DFT results

With r2SCAN+rVV10, we obtain for the band of the symmetric C-H stretch of CH3 bonded to C (4 modes per cell) at the reacting site after the step Hf(NEtMe)4 → Hf(NEtMe)3* + NEtMe* on bare Si(100), with buckled dimers (p(2×2)) (1.2 nm² cell) (remark: not checked against measurements; this method's intensities are noisy on Si and Ge, and weak ones by twofold or more; the product may have lower forms) an infrared intensity (per cell, field normal to the surface) of 23 km/mol.
Calculations on B27-TiB (J ∥ [001] on (110), single crystal, Fuchs-Sondheimer-type diffuse surfaces with p = 0) with r2SCAN + a Boltzmann size-effect model (remark: not checked against measurements; its bulk resistivity comes from a calculation that missed its lab check) yield a square-wire resistivity at 295 K (5 nm wide) of 57.0 μΩ cm, a square-wire resistivity at 295 K (10 nm wide) of 38.7 μΩ cm and a square-wire resistivity at 295 K (20 nm wide) of 29.8 μΩ cm.
With r2SCAN with HSE06 band edges, we obtain for Ru replacing Y in cubic Y2O3 (Ia-3, #206) (site 8a, first coordination shell 6 × O, average site–O distance 2.28 Å) (remark: less sure for a partly filled d or f shell; the host's gap may be too narrow) a transition level above valence band (+2/+1) of 2.13 eV, a transition level below conduction band (+2/+1) of 3.52 eV, a transition level above valence band (+1/0) of 3.06 eV, a transition level below conduction band (+1/0) of 2.60 eV, a transition level above valence band (0/-1) of 3.88 eV and a transition level below conduction band (0/-1) of 1.77 eV.
Calculations on Cu-Al divacancy in Al2Cu (I4/mcm, #140) with r2SCAN (remark: this method missed its lab check on diffusion in compounds; a lower path may exist) yield a migration barrier (in the basal plane) of 0.77 eV and an activation energy of diffusion, formation plus migration (in the basal plane, stoichiometric crystal at 300 °C) of 2.77 eV.
Calculations on a free-standing HfO2 slab (parent phase: polar orthorhombic Pca21, orientation: (011), cation layers: 8) (polar axis along c, under -1.5% biaxial strain, 1 OH⁻ adsorbed on the positive surface and 1 H⁺ on the negative surface per 36 Å² cell) with LDA on r2SCAN+rVV10 geometries (remark: not checked against measurements) yield a surface energy (mean of both faces, relative to the equally strained crystal and free H2O at 0 K) of 1.29 J/m², an energy relative to the bulk monoclinic (P21/c) phase without strain and free H2O at 0 K of 412.3 meV per cation and an energy of the equally strained crystal that it was cut from relative to the bulk monoclinic (P21/c) phase without strain of 48.5 meV per cation.
With HSE06 (relaxed in HSE06), we obtain for interstitial Cl in amorphous In-Ga-Zn oxide (In:Ga:Zn = 1:3:2) (at a site where it rests at charge -1 as a chloride ion, with Cl bonded to Zn at 2.56 Å, In at 2.56 Å, Zn at 2.65 Å, Zn at 2.74 Å, Fermi level at the conduction band minimum, against ½Cl2) (remark: a learned potential made the glass; not checked against measurements; one site in one model) a formation energy (charge -1) of -0.33 eV.
With harmonic transition-state theory on optB88-vdW//rev-vdW-DF2, we obtain for the reaction Ti(CH3CH(CH3)O)(NH3)* → Ti(CH3CH(CH3)O)* + NH3* on N/Ti-terminated TiN(100) (remark: the same calculation in rev-vdW-DF2 missed its lab check on barriers) a log10 of the forward rate constant in s⁻¹ (200 °C) of 5.0, a log10 of the forward rate constant in s⁻¹ (300 °C) of 6.3, a log10 of the forward rate constant in s⁻¹ (400 °C) of 7.3 and a log10 of the backward rate constant in s⁻¹ (300 °C, per site at unit coverages) of 9.8.
With RPBE, we obtain for an intact Si–O bond close to the interface between amorphous SiO2 and the amorphous InGaZnO4 beneath it (model 2) (2.1 Å into the amorphous SiO2 from interface 1, total charge 0, reaction: Si-O + NH3 → Si-NH2 + H-O) (remark: one path at one site in one model; may include a change elsewhere in the stack; not checked against measurements) an energy of the initial state relative to the neutral site alone and NH3 in the gas of 0.73 eV, an energy of the transition state relative to the neutral site alone and NH3 in the gas of 2.53 eV and an energy of the final state relative to the neutral site alone and NH3 in the gas of 1.30 eV.